Formula & Symmetry & Case & Theory & Remark & Result \\
\hline
amorphous Al2O3 with 7.2 OH per nm² & - & reaction AlMe3 → AlMe2* + Me* (AlMe3 = trimethylaluminium) at a full inhibitor layer of bis(dimethylamino)dimethylsilane (bound by SiMe2(NMe2)2 + H* → SiC4H12N* + C2H7N; 1.8 per nm²), 1.11 nm² cell & rev-vdW-DF2//r2SCAN+rVV10 & not checked against measurements; one patch of a glass that a learned potential made; the slab has a lower form & E(adsorbed products) − E(separated reactants) -0.59 eV \\
MgAl2O4 spinel & Fd-3m & interstitial H & DD-RSH-CAM & a lower state may be missing; the host's gap may be too wide; this method missed its lab check & (+/-) thermodynamic transition level above the valence band edge 6.56 eV; (+/-) thermodynamic transition level below the conduction band edge 2.68 eV \\
the reaction Rh(EtCp)(cod)(g) + 15 (CH3)2NNH2(g) → Rh(s) + 15 CH3NCH2(g) + 15 HCN(g) + 51/2 H2(g) & - & cod: 1,5-cyclooctadiene & optB88-vdW//rev-vdW-DF2 & this method missed its lab check, putting depositions too far uphill & ΔE_elec of reaction 26.54 eV; ΔG_rxn (200 °C, each gas at 1 bar) -8.57 eV; ΔG_rxn (300 °C, each gas at 1 bar) -14.33 eV; ΔG_rxn (400 °C, each gas at 1 bar) -20.18 eV \\
Ti3AlC & Pm-3m & r2SCAN structure & DFT (r2SCAN) & the lattice has imaginary phonons at 295 K in one or more functionals & ρ₀λ product (constant mean free path approximation) 16.4 ×10⁻¹⁶ Ω m² \\
Si–N bond-breaking reaction between HF2⁻ and a cluster mimicking silicon nitride (Si(NHSiH3)2(NH2)-NH2) under aqueous conditions & - & 3 additional explicit water molecules, 1 M etchant, associative mechanism & ωB97M-V/C-PCM//B3LYP-D4 & this method missed its lab check; the change with temperature is unreliable; ωB97M-V's Si-N barriers are far below those from measured etch rates & log10(k_Eyring/s⁻¹) per bond at 80 °C with 1 mol/L etchant 3.5 \\
monoclinic HfO2 & - & Fe at an interstitial site (Fe(i)), charge +3, spin 3/2, about Ci symmetry, nucleus: O with 1 Fe at 1.84 Å and 3 Hf at 2.17 to 2.23 Å, 1.84 Å from the atom with the most spin, mean of 2 alike & hybrid DFT (HSE06) & - & isotropic part of the ¹⁷O hyperfine tensor -1.86 MHz; ¹⁷O dipolar hyperfine coupling T (A∥ = a_iso + 2T) 2.69 MHz; e²qQ/h for ¹⁷O -4.06 MHz; EFG asymmetry parameter η 0.23; Voronoi atomic spin population ρ 0.004 electrons; integrated p spin density inside the atomic PAW sphere -0.003 electrons \\
one Co atom on free-standing graphene with a six-atom hole (one ring) whose 6 rim atoms are replaced by O & - & where it lands & r2SCAN+rVV10 & this method missed its lab check & vertical distance from the sheet midplane 0.47 Å \\
formation of SiH3SiH2SiH2* and HCl* from Si3H8* and Cl* on Ni-terminated δ-Ni2Si(100), axes chosen so that b < a < c & - & - & harmonic transition-state theory on r2SCAN+rVV10//rev-vdW-DF2 & the same calculation in rev-vdW-DF2 missed its lab check on barriers; an adsorbate has partly split; only an estimate, as no saddle converged & log10 of the site-normalized forward rate constant in s⁻¹ at unit coverages, 200 °C -2.0; log10 of the site-normalized forward rate constant in s⁻¹ at unit coverages, 300 °C 0.7; log10 of the site-normalized forward rate constant in s⁻¹ at unit coverages, 400 °C 2.6; log₁₀(k_−1/s⁻¹), reverse step, per site with θ = 1 for each reacting adsorbate, T = 300 °C 3.5 \\
Si & - & O at an interstitial site paired with a single vacancy (O(i)–Vac(Si)), net spin moment: 1 μB for charge +1, 0 μB for charge 0 & DFT (r2SCAN) & a lower electronic state was found; one charge would lose its carrier to a band; such values missed their lab check & effective vibrational quantum ħΩ at charge +1 along the generalized coordinate Q between charge states +1 and 0 16 meV; reorganisation energy λ for q = 0, starting at the q = +1 equilibrium geometry 0.24 eV; Huang–Rhys factor S for relaxation in charge state 0 from the geometry of charge state +1 22; effective vibrational quantum ħΩ at charge 0 along the generalized coordinate Q between charge states +1 and 0 11 meV; emission linewidth at 0 K for electron capture by the +1 charge state 0.09 eV \\
gas-phase dissociative electron attachment e⁻ + HfCpMe2 → HfMe2⁻ + Cp & - & - & PBE0-D3(BJ)//ωB97X-D3(BJ) & not checked against measurements & thermodynamic energy threshold E_thr at 0 K 4.04 eV \\
freestanding ZrO2 membrane with (101) faces and 12 cation layers, derived from the polar oIII polymorph (Pca2_1) & - & polar axis: c, supercell: 1×2, negative-to-positive face transfer: 1 O²⁻ per 74 Å² & r2SCAN+rVV10 & not checked against measurements & percentage change from bulk in the separation of cation layers 1 and 2 (labelled from the positively polarised face) -19.3 %; percentage change from bulk in the separation of cation layers 2 and 3 (labelled from the positively polarised face) 7.6 %; percentage change from bulk in the separation of cation layers 3 and 4 (labelled from the positively polarised face) -1.8 %; percentage change from bulk in the separation of cation layers 4 and 5 (labelled from the positively polarised face) 0.0 %; percentage change from bulk in the separation of cation layers 5 and 6 (labelled from the positively polarised face) -0.2 %; percentage change from bulk in the separation of cation layers 6 and 7 (labelled from the positively polarised face) 0.2 % \\
a-InGaZnO4 (cooling rate 3 K/ps) & - & O atom (bonded to 1 In and 3 Zn; 3.58 Å from the defect) at an O vacancy holding one H (charge +1; as H on metal; the missing O was bonded to 1 Ga and 3 Zn; nearest metals Ga at 1.8 Å, Zn at 1.9 Å, Zn at 2.9 Å, Zn at 3.1 Å and Ga at 3.3 Å) & HSE06 on r2SCAN geometries & such values missed their lab check; a learned potential made the glass; includes a lasting rearrangement of the glass & C_Q(¹⁷O) 2.91 MHz \\